Calculated properties

[HSE06 ΔSCF on r2SCAN+rVV10 geometries] a-InGaZnO4 functionalized with OH at 6.9 groups/nm², surface O atom (bonded to Ga and In, and to Ta of the adsorbate; 0.4 Å below the adsorbate-free surface's top heavy atom) beside the adsorbed product of the step O-Ta(NtBu)(NEt2)2* + H2O → O-Ta(NtBu)(NEt2)(OH)* + HNEt2 (earlier: Ta(NtBu)(NEt2)3 binds at O-H and loses NEt2 as HNEt2), coverage 0.86 per nm² (remark: its lab check passed, but had no case like this; one small patch, and a learned potential made the glass; the surface is metastable, as it has a lower form; the product may have lower forms): O 1s BE (vs. E_vac of the adsorbate-free surface, one-point calibration to experiment) = 535.13 eV, XPS chemical shift of O 1s from the substrate component = 0.59 eV
[PBEsol ΔSCF on r2SCAN+rVV10 geometries] bare monoclinic ZrO2(-111), O atom (bonded to C and Si, and to Zr of the surface) of intact adsorbed SiMe3(OMe), coverage 0.75 per nm² (remark: its lab check passed, but had no case like this; at best metastable, as a reacted form is lower): O 1s BE (vs. E_vac of the adsorbate-free surface, one-point calibration to experiment) = 538.15 eV, XPS chemical shift of O 1s from the substrate component = 2.81 eV
[r2SCAN ΔSCF on r2SCAN+rVV10 geometries] a-SiO2 functionalized with OH at 4.1 groups/nm², surface O atom (bonded to Si, and to P of the adsorbate; 0.6 Å below the adsorbate-free surface's top heavy atom; one of 2 alike) beside the adsorbed product of the step O-H* + O-POCl2* → (O)2POCl* + HCl (earlier: POCl3 binds at O-H and loses Cl as HCl), coverage 0.69 per nm² (remark: its lab check passed, but had no case like this; one small patch, and a learned potential made the glass; the surface is metastable, as it has a lower form; the product may have lower forms): O 1s BE (vs. E_vac of the adsorbate-free surface, one-point calibration to experiment) = 539.33 eV, XPS chemical shift of O 1s from the substrate component = 1.13 eV, initial-state contribution to the O 1s core-level shift relative to the substrate peak = 1.02 eV, final-state (screening) contribution to the O 1s binding energy shift from the substrate line = 0.11 eV
[r2SCAN ΔSCF on r2SCAN+rVV10 geometries] bare Ti(0001), O atom (in OH; bonded to H, and to 3 Ti of the surface) of the adsorbed product of the step H2O → OH* + H* (H2O dissociates at a bond to H), coverage 0.84 per nm² (remark: its lab check passed, but had no case like this; the product may have lower forms): O 1s binding energy (referenced to the Fermi level, calibrated to one measured line) = 532.83 eV
[r2SCAN ΔSCF on r2SCAN+rVV10 geometries] pristine wurtzite ZnO(10-10), O atom (bonded to Mo, and to Zn of the surface) of intact adsorbed MoO2Cl2, coverage 0.75 per nm² (remark: its lab check passed, but had no case like this; partly dissociated, with a bond stretched by over 18%; at best metastable, as a reacted form is lower; less sure, as electrons probably drifted into a level that the hole pulls down): O 1s BE (vs. E_vac of the adsorbate-free surface, one-point calibration to experiment) = 536.38 eV, XPS chemical shift of O 1s from the substrate component = 0.91 eV, final-state (screening) contribution to the O 1s binding energy shift from the substrate line = -0.10 eV
[r2SCAN ΔSCF on r2SCAN+rVV10 geometries] bare monoclinic HfO2(001), surface O atom (bonded to 2 Hf, and to Ga of the adsorbate; level with the adsorbate-free surface's top heavy atom) beside intact adsorbed GaEt3, coverage 0.95 per nm² (remark: its lab check passed, but had no case like this; the surface is metastable, as it has a lower form): O 1s BE (vs. E_vac of the adsorbate-free surface, one-point calibration to experiment) = 535.68 eV, XPS chemical shift of O 1s from the substrate component = -0.37 eV, initial-state contribution to the O 1s core-level shift relative to the substrate peak = -0.36 eV, final-state (screening) contribution to the O 1s binding energy shift from the substrate line = -0.01 eV
[r2SCAN ΔSCF on r2SCAN+rVV10 geometries] bare Ta(110), O atom (bonded to C, and to 2 Ta of the surface) of intact adsorbed hexafluoroacetylacetone (enol), coverage 0.81 per nm² (remark: its lab check passed, but had no case like this): O 1s binding energy (referenced to the Fermi level, calibrated to one measured line) = 531.91 eV
[RPBE ΔSCF on r2SCAN+rVV10 geometries] bare (111)-oriented aluminum surface, O atom (bonded to 3 Al of the surface) of reacted N2O (split into N2 (with no bond to the surface) and O (on Al)), coverage 0.91 per nm² (remark: its lab check passed, but had no case like this; other products may be lower): O 1s binding energy (referenced to the Fermi level, calibrated to one measured line) = 530.84 eV
[r2SCAN ΔSCF on r2SCAN+rVV10 geometries] bare rutile SnO2(110), surface O atom (bonded to 2 Sn, and to Hf of the adsorbate; 0.1 Å above the adsorbate-free surface's top heavy atom) beside reacted HfCp(NMe2)3 (split into C9H17HfN2 (on O) and C2H6N (on Sn)), coverage 0.78 per nm² (remark: its lab check passed, but had no case like this; other products may be lower): O 1s BE (vs. E_vac of the adsorbate-free surface, one-point calibration to experiment) = 536.74 eV, XPS chemical shift of O 1s from the substrate component = -0.20 eV, initial-state contribution to the O 1s core-level shift relative to the substrate peak = -0.07 eV, final-state (screening) contribution to the O 1s binding energy shift from the substrate line = -0.13 eV
[r2SCAN ΔSCF on r2SCAN+rVV10 geometries] hydroxylated α-Al2O3(0001) surface with 5.1 terminal and 5.1 bridging OH groups per nm², surface O atom (bonded to 3 Al; 2.5 Å below the adsorbate-free surface's top heavy atom) beside intact adsorbed HfCl4, coverage 0.73 per nm² (remark: its lab check passed, but had no case like this; a bond of the surface opens): O 1s BE (vs. E_vac of the adsorbate-free surface, one-point calibration to experiment) = 535.87 eV, XPS chemical shift of O 1s from the substrate component = -0.65 eV, initial-state contribution to the O 1s core-level shift relative to the substrate peak = -1.02 eV, final-state (screening) contribution to the O 1s binding energy shift from the substrate line = 0.37 eV
[r2SCAN ΔSCF on r2SCAN+rVV10 geometries] β-Si3N4 (0001) surface without adsorbates, O atom (in C3H7O; bonded to C, and to Si of the surface) of reacted iPrOH (split into C3H7O (on Si) and H (on N)), coverage 0.67 per nm² (remark: its lab check passed, but had no case like this; the surface is metastable, as it has a lower form; other products may be lower): O 1s BE (vs. E_vac of the adsorbate-free surface, one-point calibration to experiment) = 536.97 eV
[PBEsol ΔSCF on r2SCAN geometries] m-HfO2(001) between two Ti3AlC(001) contacts, O atom (bonded to 1 Si at 1.63 Å, 1 Hf at 2.04 Å and 1 Ti at 2.07 Å; bonded to the added Si; 2.0 Å into the monoclinic HfO2(001) from the electrode's outer plane) at Si on Hf's site (2.9 Å into the monoclinic HfO2(001) from the electrode's outer plane) in a stack (remark: atoms' shifts narrowly missed their lab check; one small model of the interface; the stack's own moments are left out; the oxide's binding energies are probably too high): O 1s BE (vs. E_F, calibrated to one measured line) = 532.07 eV
[HSE06 ΔSCF on r2SCAN+rVV10 geometries] AlN(10-10) with one OH on each surface Al atom and one H on each surface N atom, surface O atom (bonded to H and Al, and to Mo of the adsorbate; donating an H bond to O; level with the adsorbate-free surface's top heavy atom; one of 2 alike) beside intact adsorbed MoO2Cl2, coverage 1.08 per nm² (remark: its lab check passed, but had no case like this; the surface is metastable, as it has a lower form): O 1s BE (vs. E_vac of the adsorbate-free surface, one-point calibration to experiment) = 536.83 eV
[PBEsol ΔSCF on r2SCAN+rVV10 geometries] Si(100)-(2×1) with every dimer capped by one OH and one H, the OH groups aligned on one side of the row, O atom (in a molecule with no bond to the surface; bonded to C; accepting an H bond from O) of intact adsorbed EtCOOH, coverage 0.85 per nm² (remark: the surface is metastable, as it has a lower form; at best metastable, as a reacted form is lower): O 1s BE (vs. E_vac of the adsorbate-free surface, one-point calibration to experiment) = 536.61 eV
[RPBE ΔSCF on r2SCAN+rVV10 geometries] bare (0001)-oriented cobalt surface, O atom (bonded to H and C) of intact adsorbed tBuCOOH, coverage 1.19 per nm² (remark: its lab check passed, but had no case like this): O 1s binding energy (referenced to the Fermi level, calibrated to one measured line) = 533.50 eV
[HSE06 ΔSCF on r2SCAN+rVV10 geometries] hydroxylated anatase TiO2(001), with 4.7 terminal OH per nm², surface O atom (bonded to Ti, and to Ti of the adsorbate; 0.3 Å above the adsorbate-free surface's top heavy atom) beside the adsorbed product of the step O-Ti(OEt)3* + H2O → O-Ti(OH)(OEt)2* + EtOH (earlier: Ti(OEt)4 monomer binds at O-H and loses OEt as EtOH), coverage 0.78 per nm² (remark: its lab check passed, but had no case like this; the real surface's full reconstruction is left out; the product may have lower forms): O 1s BE (vs. E_vac of the adsorbate-free surface, one-point calibration to experiment) = 535.39 eV, XPS chemical shift of O 1s from the substrate component = -0.36 eV
[PBEsol ΔSCF on r2SCAN+rVV10 geometries] hydroxylated cubic bixbyite In2O3(111) (3.4 bridging OH/nm²), O atom (in CHO2; bonded to C, and to In of the surface; accepting an H bond from O; one of 2 alike) of reacted HCOOH (split into CHO2 (on In) and H (on O)), coverage 0.56 per nm² (remark: other products may be lower): O 1s BE (vs. E_vac of the adsorbate-free surface, one-point calibration to experiment) = 536.60 eV, XPS chemical shift of O 1s from the substrate component = 2.54 eV
[r2SCAN ΔSCF on r2SCAN+rVV10 geometries] hydroxylated bixbyite Y2O3(111), with 3.1 bridging OH per nm², surface O atom (bonded to 3 Y, and to In of the adsorbate; 0.2 Å below the adsorbate-free surface's top heavy atom; one of 2 alike) beside the adsorbed product of the step O-H* + InMe3 → O-InMe2* + CH4, coverage 0.52 per nm² (remark: its lab check passed, but had no case like this; the product may have lower forms): O 1s BE (vs. E_vac of the adsorbate-free surface, one-point calibration to experiment) = 533.15 eV, XPS chemical shift of O 1s from the substrate component = 0.26 eV, initial-state contribution to the O 1s core-level shift relative to the substrate peak = 0.30 eV, final-state (screening) contribution to the O 1s binding energy shift from the substrate line = -0.04 eV
[LAK ΔSCF on r2SCAN geometries] orthorhombic Hf0.5Zr0.5O2 MIM structure (W(001) electrodes, O excess of 6.0 atoms/nm²), O atom (bonded to 2 Zr at 2.02 to 2.20 Å and 1 W at 2.09 Å; 2.4 Å from the defect's centre; 1.8 Å into the orthorhombic Hf0.5Zr0.5O2 from the electrode's outer plane that the polarization points towards) at F on O's site (2.4 Å into the orthorhombic Hf0.5Zr0.5O2 from the electrode's outer plane that the polarization points towards) in a stack (remark: atoms' shifts narrowly missed their lab check; one small model of the interface; the stack has a lower, rebuilt form; the oxide's binding energies are probably too high): O 1s BE (vs. E_F, calibrated to one measured line) = 530.21 eV
[PBEsol ΔSCF on r2SCAN+rVV10 geometries] clean RuAl(110) surface, O atom (bonded to C, and to Ru of the surface; one of 2 alike) of intact adsorbed dicobalt hexacarbonyl tert-butylacetylene, coverage 1.00 per nm² (remark: its lab check passed, but had no case like this; partly dissociated, with a bond stretched by over 18%; at best metastable, as a reacted form is lower): O 1s binding energy (referenced to the Fermi level, calibrated to one measured line) = 530.97 eV